First-principles data

Formula	Symmetry	Functional	Result
Bi6GaNb3O18	P1, triclinic	r²SCAN	Vzz at the Ga nucleus -4.46 ×10²¹ V/m²; Ga quadrupolar asymmetry parameter ηQ 0.82; Ga quadrupolar coupling constant CQ (absolute value) 18.5 MHz; highest-frequency Ga NQR line 10.2 MHz
Cu3OZr3	Fd-3m, cubic	r²SCAN	Vzz at the Zr nucleus -4.82 ×10²¹ V/m²; Zr quadrupolar asymmetry parameter ηQ 0.04; Zr quadrupolar coupling constant CQ (absolute value) 20.5 MHz; highest-frequency Zr NQR line 6.15 MHz; Vzz at the O nucleus -1.81 ×10²¹ V/m²; O quadrupolar asymmetry parameter ηQ 0.00
MoZnZr2	P4/mmm, tetragonal	r²SCAN	Vzz at the Zr nucleus 4.27 ×10²¹ V/m²; Zr quadrupolar asymmetry parameter ηQ 0.00; Zr quadrupolar coupling constant CQ (absolute value) 18.2 MHz; highest-frequency Zr NQR line 5.45 MHz; Vzz at the Mo nucleus 8.03 ×10²¹ V/m²; Mo quadrupolar asymmetry parameter ηQ 0.00
CeCl4Cs	Cmcm, orthorhombic	r2SCAN+U	Vzz at the Cs nucleus 5.39 ×10²¹ V/m²; Cs quadrupolar asymmetry parameter ηQ 0.69; Cs quadrupolar coupling constant CQ (absolute value) 0.447 MHz; highest-frequency Cs NQR line 0.091 MHz